Within rSCAN, wurtzite MgSe is found to have a ΔE_f of -1.48 eV/atom. In experiments on MgSe (phase not stated), the formation enthalpy is -272.9 kJ/mol.